Relaxed structures from a DFT study of interstitial O near the interface of SiO2 on 4H-SiC(11-20)

They can include metastable forms and reference structures, such as a clean host or a free molecule. Learned potentials proposed many of the starting structures, and made any amorphous part.

A periodic cell (C160H8O115Si212, charge -2), relaxed in HSE06:
495
Lattice="10.6618 10.0772 0 -10.6618 10.0772 0 0.455 0.5969 26.1351" pbc="T T T"
C -2.561 12.181 0.544
C 8.102 12.182 0.545
C -4.243 9.509 0.631
C 6.413 9.511 0.634
Si -7.864 10.221 0.635
Si 2.803 10.218 0.639
C -7.834 12.142 0.59
C 2.828 12.139 0.603
Si 4.571 5.173 0.727
C -6.105 7.067 0.687
C 4.546 7.064 0.662
Si -4.315 7.61 0.683
Si 6.34 7.611 0.677
Si -2.543 10.279 0.735
Si 8.115 10.278 0.736
Si 4.571 15.256 0.741
C -0.608 17.289 0.75
Si 1.025 2.627 0.773
C 0.936 4.524 0.791
C -4.324 4.588 0.839
Si -0.738 5.346 0.802
C -0.613 7.216 0.752
C -9.587 9.504 0.754
C 1.081 9.506 0.77
Si 1.024 12.702 0.779
Si -4.332 12.795 0.781
Si 6.331 12.796 0.788
C 0.937 14.6 0.794
C -4.325 14.664 0.834
Si -0.738 15.421 0.8
Si 1.171 7.663 0.911
Si 1.179 17.738 0.895
Si -1.64 2.721 2.149
Si -1.641 12.799 2.149
Si 0.126 0.163 2.229
C 3.685 4.543 2.247
C -3.386 7.1 2.237
C 7.272 7.101 2.232
Si -1.613 7.766 2.246
C -6.989 9.609 2.205
C 3.677 9.606 2.207
C -1.644 9.652 2.244
C 9.015 9.65 2.244
Si -5.213 10.217 2.172
Si 0.128 10.244 2.238
Si 5.451 10.216 2.179
Si -6.965 12.735 2.189
Si 3.697 12.735 2.199
Si -1.612 17.841 2.243
C 0.121 2.048 2.266
C -1.632 4.613 2.282
Si -3.41 5.217 2.325
Si 1.913 5.153 2.298
Si -6.941 7.705 2.265
Si 3.721 7.703 2.257
C -5.201 12.106 2.266
C 0.12 12.127 2.275
C 5.461 12.105 2.272
C 3.685 14.619 2.257
C -1.633 14.691 2.28
Si 1.913 15.231 2.301
Si -3.41 15.294 2.321
C 1.986 7.023 2.387
C 1.985 17.102 2.381
C -4.304 9.611 3.731
C 6.359 9.611 3.737
C -7.869 12.131 3.741
C 2.794 12.13 3.75
C -2.528 12.161 3.727
C 8.134 12.16 3.727
Si 1.012 2.674 3.798
C -4.311 4.566 3.825
C 1.018 4.556 3.825
Si -0.749 5.208 3.816
Si 4.58 5.194 3.787
C -6.046 7.094 3.786
C -0.742 7.11 3.79
C 4.616 7.093 3.779
Si -4.28 7.727 3.775
Si 1.039 7.715 3.835
Si 6.383 7.726 3.775
C -9.634 9.604 3.767
C 1.03 9.604 3.773
Si -7.861 10.239 3.754
Si 2.802 10.238 3.758
Si -2.533 10.268 3.769
Si 8.128 10.267 3.77
Si -4.31 12.754 3.788
Si 1.013 12.753 3.805
Si 6.351 12.753 3.793
C -4.311 14.644 3.82
C 1.019 14.634 3.829
Si -0.749 15.286 3.815
Si 4.579 15.271 3.794
C -0.744 17.187 3.79
Si 1.038 17.791 3.83
Si 0.134 0.165 5.311
C 0.128 2.055 5.326
Si -1.645 2.69 5.298
C -1.642 4.577 5.336
C 3.69 4.571 5.318
Si -3.417 5.205 5.345
Si 1.916 5.2 5.344
C -3.403 7.101 5.314
C 7.258 7.102 5.315
Si -6.96 7.721 5.315
Si -1.634 7.732 5.322
Si 3.704 7.721 5.314
C -6.972 9.611 5.291
C -1.645 9.623 5.303
C 3.692 9.61 5.297
C 9.015 9.623 5.305
Si -5.197 10.242 5.287
Si 0.136 10.244 5.316
Si 5.466 10.241 5.294
C -5.198 12.135 5.316
C 0.129 12.134 5.332
C 5.464 12.133 5.322
Si -6.976 12.758 5.293
Si -1.644 12.769 5.297
Si 3.685 12.757 5.301
C 3.689 14.647 5.325
C -1.64 14.656 5.333
Si -3.416 15.283 5.343
Si 1.916 15.278 5.35
Si -1.634 17.808 5.324
C 1.927 7.096 5.353
C 1.926 17.174 5.352
C -6.072 7.1 6.842
C 4.591 7.101 6.842
Si -4.299 7.728 6.846
C -9.64 9.616 6.847
C -4.307 9.616 6.826
C 6.354 9.615 6.835
Si -7.862 10.245 6.833
Si 2.801 10.245 6.842
Si 8.129 10.249 6.847
Si -2.531 10.252 6.842
C -7.867 12.14 6.827
C -2.534 12.145 6.835
C 2.796 12.139 6.837
C 8.125 12.143 6.837
Si 1.018 2.686 6.863
C -4.308 4.575 6.87
C 1.024 4.574 6.871
Si -0.749 5.21 6.866
Si 4.583 5.206 6.856
C -0.742 7.106 6.853
Si 1.034 7.728 6.874
Si 6.365 7.727 6.852
C 1.024 9.617 6.851
Si -4.311 12.765 6.856
Si 1.019 12.765 6.87
Si 6.349 12.763 6.861
C -4.305 14.654 6.867
C 1.026 14.653 6.879
Si -0.748 15.288 6.866
Si 4.58 15.282 6.863
C -0.743 17.185 6.855
Si 1.032 17.804 6.875
C 0.124 2.068 8.398
Si -1.65 2.691 8.386
C -1.642 4.579 8.389
C 3.692 4.578 8.385
Si -3.416 5.21 8.401
Si 1.919 5.21 8.404
C -3.406 7.105 8.376
C 1.926 7.106 8.397
C 7.256 7.106 8.383
Si -6.964 7.727 8.376
Si -1.632 7.733 8.387
Si 3.702 7.728 8.379
C -6.974 9.616 8.361
C -1.642 9.622 8.373
C 3.688 9.616 8.376
C 9.015 9.621 8.379
Si -5.199 10.25 8.37
Si 5.464 10.247 8.383
Si 0.133 10.255 8.393
C -5.202 12.144 8.385
C 0.129 12.148 8.405
C 5.459 12.141 8.394
Si -6.979 12.767 8.369
Si -1.647 12.774 8.386
Si 3.681 12.765 8.381
C -1.635 14.661 8.384
C 3.692 14.653 8.394
Si -3.41 15.288 8.402
Si 1.917 15.287 8.42
C 1.924 17.183 8.4
Si -1.632 17.808 8.396
Si 0.129 20.328 8.389
Si 1.012 2.695 9.943
C -4.304 4.579 9.934
C 1.026 4.583 9.933
Si -0.746 5.214 9.919
Si 4.59 5.21 9.925
C -6.066 7.101 9.892
C -0.733 7.107 9.912
C 4.598 7.104 9.897
Si -4.293 7.732 9.91
Si 1.037 7.739 9.93
Si 6.375 7.729 9.926
C -9.647 9.627 9.919
C -4.309 9.621 9.899
C 1.018 9.63 9.927
C 6.349 9.621 9.918
Si -7.87 10.248 9.898
Si 8.125 10.248 9.923
Si -2.533 10.257 9.911
Si 2.795 10.25 9.919
C -7.878 12.142 9.886
C -2.54 12.149 9.914
C 2.788 12.142 9.903
C 8.117 12.146 9.919
Si -4.314 12.773 9.932
Si 6.343 12.767 9.941
C -4.298 14.66 9.931
Si -0.745 15.29 9.929
Si 4.581 15.285 9.935
C -0.734 17.188 9.921
Si 1.034 17.81 9.938
Si 1.013 12.777 9.958
C 1.034 14.663 9.957
C -1.63 4.585 11.447
C 3.685 4.575 11.443
C -3.375 7.109 11.429
C 7.289 7.109 11.446
Si -6.957 7.72 11.42
Si -1.607 7.745 11.449
Si 3.713 7.723 11.429
C -6.976 9.611 11.414
C -1.643 9.626 11.432
C 9.01 9.627 11.449
Si -5.214 10.262 11.432
Si -6.993 12.772 11.417
Si 3.666 12.768 11.44
C -1.613 14.671 11.438
C 0.107 2.09 11.494
Si -1.663 2.696 11.458
Si -3.406 5.214 11.465
Si 1.927 5.222 11.467
C 1.934 7.116 11.452
C 3.681 9.614 11.453
Si 0.125 10.276 11.472
Si 5.447 10.256 11.46
Si 10.782 10.265 11.465
C -5.222 12.151 11.459
C 0.114 12.174 11.506
C 5.444 12.15 11.479
Si -1.66 12.79 11.465
C 3.693 14.649 11.467
Si -3.393 15.284 11.481
Si 1.919 15.299 11.516
C 1.932 17.193 11.461
Si -1.6 17.808 11.479
C -6.006 7.045 12.882
C 4.658 7.047 12.892
Si -4.276 7.75 12.938
C -4.339 9.632 12.946
Si -7.888 10.251 12.936
C -7.933 12.13 12.884
C 2.733 12.13 12.912
Si 1.014 2.74 13.041
C -4.285 4.581 13.017
C 1.075 4.637 13.032
Si -0.716 5.246 12.96
Si 4.594 5.167 12.992
C -0.707 7.127 12.989
Si 6.407 7.736 12.972
Si 1.073 7.763 13.002
C -9.655 9.642 12.985
C 0.998 9.638 13.004
C 6.31 9.635 12.988
Si -2.57 10.24 12.959
Si 8.092 10.224 12.993
Si 2.763 10.252 12.988
C -2.586 12.112 12.968
C 8.082 12.13 12.986
Si -4.326 12.785 13.015
Si 6.328 12.773 13.039
C -4.314 14.66 13.006
Si 4.593 15.248 13.014
Si -0.739 15.303 13.044
C -0.696 17.197 13.01
Si 1.075 17.838 13.022
Si 1.008 12.831 13.071
C 1.083 14.726 13.105
Si -1.687 2.75 14.426
Si -6.803 7.719 14.368
Si 3.859 7.696 14.382
C -6.908 9.568 14.39
C -1.673 9.575 14.446
Si -7.094 12.685 14.408
Si 3.565 12.701 14.435
Si -1.703 12.876 14.409
C -1.709 14.66 14.381
C -1.634 4.63 14.464
Si -3.386 5.32 14.497
C -3.402 7.179 14.488
C 2.075 7.222 14.512
C 7.286 7.163 14.52
Si -1.643 7.723 14.512
C 3.713 9.538 14.477
C 9.005 9.553 14.46
Si -5.192 10.247 14.518
Si 10.7 10.248 14.485
Si 0.029 10.258 14.509
C -5.308 12.135 14.527
Si -3.341 15.36 14.506
C 2.085 17.357 14.54
C 0.055 2.07 14.562
C 3.712 4.509 14.568
Si 1.993 5.34 14.578
Si 5.446 10.231 14.577
C 5.354 12.135 14.568
C 0.055 12.151 14.572
C 3.73 14.603 14.6
Si -1.593 17.75 14.568
Si 1.99 15.464 14.672
H -2.176 9.964 15.34
H 8.52 9.937 15.365
H -7.795 12.19 15.605
H 2.877 12.18 15.632
O -5.905 7.318 15.707
O 4.746 7.282 15.717
O -7.557 9.651 15.673
O 0.957 5.083 15.803
O -0.964 6.94 15.833
O -4.455 9.502 15.788
O 0.556 9.477 15.849
O 3.051 9.492 15.782
O 6.193 9.468 15.826
O -5.182 12.777 15.822
O 0.604 19.661 15.847
O 0.338 2.47 15.947
O -4.238 5.03 15.861
Si -0.648 5.334 15.892
Si 1.778 8.422 15.939
O -2.188 12.469 15.949
O 0.356 12.618 15.922
O 5.48 12.786 15.862
O -4.269 15.119 15.85
O -0.853 17.105 15.89
Si 6.29 7.816 15.962
Si -4.373 7.862 15.951
O 8.462 12.437 15.95
Si -5.681 14.357 15.967
Si 4.983 14.371 16.005
O 1.146 15.257 16.029
Si 1.869 18.654 15.961
Si -0.141 15.923 16.801
Si -0.963 2.829 16.917
Si -0.955 13.063 16.852
O -1.055 4.447 17.197
O -1.055 14.636 17.202
O 1.665 7.609 17.321
O 4.312 4.519 17.409
O -3.731 7.53 17.405
O 6.867 7.492 17.445
O 1.99 18.039 17.379
O 4.354 14.667 17.452
O 0.301 16.558 18.186
O -0.947 2.1 18.319
O -0.912 12.31 18.269
Si 1.657 7.757 18.924
Si -3.603 8.127 18.922
Si 7.067 8.134 18.926
Si 1.426 17.603 18.912
O 8.479 8.907 18.997
O -2.201 8.964 19.006
Si -6.172 14.232 18.963
Si 4.464 14.331 19.023
O 5.741 9.053 19.145
O -5.008 8.886 19.153
O -6.611 12.717 19.243
O 3.225 7.982 19.267
O 0.517 8.854 19.273
O 4.11 12.781 19.258
O 0.507 18.937 19.318
O -4.625 14.386 19.375
O 3.113 17.832 19.394
O 6.005 14.513 19.469
O -7.145 10.261 19.64
O 3.548 10.378 19.684
O 1.325 6.43 19.803
Si -1.31 12.277 19.817
Si -1.377 2.116 19.872
O 3.604 5.143 19.86
Si -6.482 8.818 19.867
Si 4.31 8.999 19.878
Si -0.902 9.26 19.947
O 3.483 15.208 19.917
O 7.735 12.601 20.034
Si -0.901 19.27 19.976
O -3.424 7.074 20.133
O -2.873 12.582 20.063
O 7.09 7.097 20.16
Si -7.385 11.705 20.219
O 1.717 2.035 20.253
O -0.939 10.808 20.329
Si 3.299 11.83 20.253
O 1.736 12.187 20.268
O 1.273 16.674 20.331
O 9.609 10.738 20.424
Si -3.802 13.764 20.617
Si 6.863 13.808 20.642
O -0.53 3.166 20.755
Si 2.385 5.659 20.769
O -0.501 13.302 20.766
Si 2.393 15.775 20.988
Si 0.958 2.966 21.321
O -2.881 4.864 21.317
O -2.972 14.951 21.313
O -0.945 8.529 21.381
O -6.154 8.582 21.45
O 4.544 8.629 21.433
Si 0.966 13.075 21.376
O -1.038 18.517 21.397
O 1.633 4.423 21.464
Si -3.414 6.359 21.577
Si -3.54 16.427 21.587
O -4.815 13.246 21.744
O 1.685 14.473 21.651
O -6.92 11.79 21.767
O 3.75 11.881 21.801
O 5.886 13.297 21.801
O 2.984 6.579 21.968
O 5.608 6.333 22.181
O -4.893 6.393 22.217
O 3.169 16.487 22.225
Si -6.195 7.325 22.448
Si 4.357 7.336 22.379
Si -5.664 12.24 22.648
O -2.439 6.991 22.703
Si 5.019 12.291 22.684
O -2.61 17.074 22.743
O 1.009 2.283 22.803
Si -1.642 8.383 22.814
O 0.974 12.306 22.827
Si -1.72 18.42 22.829
O -4.771 10.971 23.033
O 5.881 10.991 23.038
O -2.68 9.556 23.184
O 7.951 9.556 23.2
O 4.34 7.851 23.911
O -6.168 7.889 23.966
O -0.495 8.312 23.964
Si -3.476 10.725 23.957
Si 7.173 10.733 23.965
O -2.589 12.084 23.968
O 8.07 12.087 23.972
O -6.15 12.965 24.006
O -0.566 18.342 23.979
O -0.623 3.75 24.077
O 4.544 12.987 24.052
O -0.619 13.824 24.088
Si 0.859 3.115 24.175
Si 0.854 13.166 24.187
O 2.219 4.007 24.368
O 2.216 14.05 24.391
O -3.064 4.546 24.47
O -3.064 14.619 24.467
Si -2.017 3.287 24.776
Si -2.016 13.361 24.774
Si 3.645 3.643 25.119
Si 3.642 13.727 25.144
Si -6.681 8.34 25.405
Si 3.944 8.328 25.387
Si -0.35 8.977 25.419
O -4.179 10.465 25.421
O 6.469 10.478 25.43
Si -0.367 19.04 25.412
O 4.327 5.065 25.545
Si -2.889 5.779 25.533
O -3.209 7.398 25.493
O 7.448 7.397 25.492
O -6.785 9.976 25.508
O 3.862 9.964 25.5
Si -2.889 15.855 25.528
O 0.964 20.011 25.546
O 0.766 2.437 25.648
O 0.976 9.947 25.562
O -1.507 10.102 25.555
O 9.15 10.101 25.557
O 4.313 15.155 25.566
O -1.28 5.636 25.704
O 2.46 7.727 25.731
O 0.752 12.505 25.669
H -4.651 12.961 25.748
O -1.282 15.714 25.703
O 2.489 17.813 25.72
H 6.013 12.963 25.757
H 1.915 5.518 26.055
H 1.915 15.593 26.057
